* Ga2Al2N3P (space group Pmm2, orthorhombic), point defect Al_{Ga}⁰ (next to 4 N), pure-element reservoirs, 32-atom supercell: SevenNet-l3i5 (machine-learned potential) defect formation energy -1.93 eV
* Ga2AsP(0 1 0) surface (space group Cm, monoclinic), film thickness 17.6 Å: PBE+D3(BJ) electron affinity 3.83 eV
* Sr2MgH6, film with its surfaces parallel to the (10-10) planes, thickness ≈ 9 Å, indices referred to the ordered cell, Cl substituted for the outermost H: HSE06@PBE calculated smallest direct gap 3.324 eV
* CrSiTe3 (space group R-3, rhombohedral), free-standing 2D crystal, 2-layer-thick film: rVV10 mean distance to the nearest neighbour 2.558 Å, height between the outermost atoms 10.43 Å, mean spacing of the layers 6.942 Å